* Mg8CuAg7Sb8 (F-43m): r2SCAN+rVV10 E_form -0.3 eV/atom
* PbSn2O6(131) surface (Pbcn): r2SCAN surface formation energy 1.3 J m-2
* Na6Tl(N3)7 (R-3): r2SCAN+rVV10 density 2.57 g/cm³, energy above the lowest-energy combination of other phases 62 meV atom⁻¹, E_coh 4.02 eV/atom
* TiNiPt2 (P4/mmm): r2SCAN elastic shear modulus 121 GPa, modulus of elasticity 311 GPa
* Sr3CuVN3 (P-3): HSE06 density 4.19 g/cm³, energy above the lowest-energy combination of other phases 149 meV atom⁻¹
* AlSiCN (P3m1): HSE06 calculated minimum direct energy gap 5.41 eV, density 3.25 g/cm³, energy above the lowest-energy combination of other phases 35 meV atom⁻¹
* La2Lu6Ga (I4/mmm): r2SCAN calculated bandgap 0.0 eV
* GaAlO3 (R-3): HSE06 magnetic moment 0.0 Bohr magnetons per atom
* Mg2Ti3O8 (C2/m): r2SCANh calculated bandgap 3.9 eV
* Ba4AgHgGeSb (R3m): r2SCAN average volume per atom 35 Å^3/atom
* V4Mo (R-3m): r2SCAN (remark: the magnetic order is undecided) magnetic moment 0.0 Bohr magnetons per atom
* Cd2Te3O8 (C2): strained cells' levels (r2SCAN, without spin-orbit coupling) electron DP constant 1.1 eV
* Cu9Cd3GeSb3Se13 (R3): r2SCAN average volume per atom 23 Å^3/atom
* FeNb11O12 (I4/mmm): r2SCAN+U magnetic moment 0.0 Bohr magnetons per atom
* Hg3Ge18O6N20 (P-6): r2SCAN E_form -0.4 eV/atom
* Ag2ScInTe4 (I-42m), temperature: 300, bands: hse06, carriers: holes, doping: 19: phonons at Γ and the response to a field (r2SCAN+rVV10) static relative permittivity supplied to AMSET 10.8, effective polar optical phonon energy 19 meV